Computed values

Q: What does DFT-r2SCAN give for CuHgS2 [I-42d]?
A: The plasma energy (minimum over polarisation directions) is 3.27 eV, the total solar absorptance of a smooth, flat surface is 56 % and the luminous transmittance in daylight (200 nm film) is 21 %.

Task: estimate the r2SCAN+rVV10 result for LuRh3 [Pm-3m, no. 221].
Answer: plasma energy (minimum over polarisation directions) 5.93 eV, total solar absorptance of a smooth, flat surface 27 %, plasmonic figure of merit −ε′/ε″ at 633 nm 0.90, reflectance (633 nm) 75 %, luminous transmittance in daylight (10 nm film) 19 % and absolute reflectance anisotropy between polarizations at 633 nm 0 points

Task: estimate the DFT-r2SCAN result for Hg3NbF6 [P-31m, no. 162].
Answer: plasma energy (minimum over polarisation directions) 0.07 eV and total solar absorptance of a smooth, flat surface 35 %

Task: estimate the DFT-PBEsol result for SnNb2CCl2 [P-3m1, no. 164] (wavelength: 633, thickness: 10).
Answer: plasma energy (minimum over polarisation directions) 0.48 eV, reflectance (633 nm) 61 %, plasmonic figure of merit −ε′/ε″ at 633 nm 0.24, perceptual lightness L* 83, a* (redness/greenness) -1 and CIE 1976 colour parameter b* 2

Task: estimate the DFT-PBEsol result for Zr2B [P-3m1, no. 164] (wavelength: 633, thickness: 10).
Answer: plasma energy (minimum over polarisation directions) 2.41 eV, second-largest principal plasma energy ħω_p as a fraction of the largest 1, reflectance (633 nm) 54 %, plasmonic figure of merit −ε′/ε″ at 633 nm 0.08, perceptual lightness L* 78 and a* (redness/greenness) -2

Task: estimate the DFT-r2SCAN result for Hg3TaOF5 [Cm, no. 8].
Answer: plasma energy (minimum over polarisation directions) 0.72 eV, total solar absorptance of a smooth, flat surface 70 %, plasmonic figure of merit −ε′/ε″ at 633 nm 0.00, reflectance (633 nm) 25 % and luminous transmittance in daylight (10 nm film) 50 %

Q: What does DFT-PBEsol give for V2Pd [P4/nmm] (wavelength: 633, thickness: 10)?
A: The plasma energy (minimum over polarisation directions) is 2.97 eV, the reflectance (633 nm) is 64 %, the plasmonic figure of merit −ε′/ε″ at 633 nm is 0.15, the perceptual lightness L* is 83, the a* (redness/greenness) is 2 and the CIE 1976 colour parameter b* is 3.

Task: estimate the DFT-r2SCAN result for YMgAl [P-62m] (wavelength: 532, thickness: 10).
Answer: plasma energy (minimum over polarisation directions) 1.46 eV, reflectance (532 nm) 64 %, plasmonic figure of merit −ε′/ε″ at 532 nm 0.45, perceptual lightness L* 83, a* (redness/greenness) -4 and CIE 1976 colour parameter b* 4